Q: What does ωB97M-V//ωB97X-D3(BJ) give for the gas-phase TaHF$_4$···BH$_3$ adduct formed prior to ligand exchange to TaH$_2$F$_3$ and BH$_2$F (singlet state) (remark: not checked against measurements)?
A: The enthalpy at 298 K relative to the separated reactants is -141.9 kJ/mol.

Q: What does ωB97M-V//ωB97X-D3(BJ) give for the reactant complex of the gas-phase abstraction Co(tmeda)Cl2 + NH2 → Co(CH3N(CH2)CH2CH2N(CH3)CH3)Cl2 + NH3 (triplet; tmeda: tetramethylethylenediamine) (remark: not checked against measurements; spin-contaminated)?
A: The enthalpy at 298 K relative to the separated reactants is -70.4 kJ/mol.

Q: What does PBE0-D3(BJ)//ωB97X-D3(BJ) give for the product complex of the gas-phase protolysis Rh(EtCp)(cod) + CH3OH → Rh(CH3O)(cod) + EtCpH (singlet; EtCpH: 1-ethylcyclopentadiene, cod: 1,5-cyclooctadiene) (remark: not checked against measurements)?
A: The enthalpy at 298 K relative to the separated reactants is 89.0 kJ/mol.

Task: estimate the PBE0-D3(BJ)//ωB97X-D3(BJ) result for the pre-reaction minimum on the gas-phase Al(N(CH$_3$)$_2$)3 + F → Al(CH$_3$NCH$_2$)(N(CH$_3$)$_2$)2 + HF abstraction pathway (multiplicity: doublet) (remark: not checked against measurements).
Answer: enthalpy at 298 K relative to the separated reactants -426.6 kJ/mol